Calculated properties

* Zn2PdLa3 (P4/mmm): DFT (r2SCAN) states at the Fermi level per eV per atom of its element (La 5d) 1.07, states at the Fermi level per eV per atom of its element (La 4f) 0.11, states at the Fermi level per eV per atom of its element (Pd 4d) 0.13, states at the Fermi level per eV per atom of its element (Zn 3d) 0.019
* CsLiLa2Se4 (Cmcm): r2SCAN+rVV10 volume 30.9 Å³/atom